crystal	system	functional	remark	cation ⟨q_Bader⟩ in cation layer 7 [e]	cation ⟨q_Bader⟩ in cation layer 8 [e]
short-circuited metal-insulator-metal stack (metal: Pd(110), insulator: wurtzite Al0.67Sc0.33N(0001))	t = 8 cation layers, ordered zigzag chains of minority cations, fcc Pd strained to film, monodomain, abrupt interfaces, layers numbered along +P	r²SCAN+rVV10	not checked against measurements; the electrode is strained by up to 5.6%; an electrode reconstructed	2.23	2.16
short-circuited IrO2(100)/ZrO2(001)/IrO2(100) capacitor with a polar Pca2_1 film and O-terminated electrodes	8 cation planes thick, rutile IrO2 strained to fit the film, single domain, polarization counted from cubic fluorite, polarized from bottom to top, with one O moved from the film's outermost layer into the electrode at the top interface, one per 80 Å², neutral cell, planes counted from the interface that the polarization points away from	r²SCAN+rVV10	not checked against measurements; an electrode reconstructed; the film didn't stay uniform, so its phase and any polarization are only the starting ones	2.67	2.63